Calculated properties

gaseous Sb(CF3)2, name: bis(trifluoromethyl)antimony
functional: ωB97X-D3(BJ)
Hirshfeld charge on Sb: 0.30 e
Hirshfeld charge on each trifluoromethyl ligand: -0.15 e
Hirshfeld spin density on Sb: 0.91
Hirshfeld spin population on each trifluoromethyl ligand: 0.05